- surface-bound CH$_3$C(O)CC(CH$_3$)O on aluminum-terminated RuAl(100): rev-vdW-DF2 (remark: this method missed its lab check) formation energy taking CH$_4$(g), H$_2$O(g) and H$_2$(g) as reference states 3.02 eV
- cyclo-C(CH$_2$CH$_3$)CH$_2$CH$_2$CHCH adsorption structure on NiAl(110) with Al/Ni surface termination: r2SCAN+rVV10//rev-vdW-DF2 (remark: the same calculation in rev-vdW-DF2 missed its lab check) E$_f$ (vs. CH$_4$(g), H$_2$(g)) 6.85 eV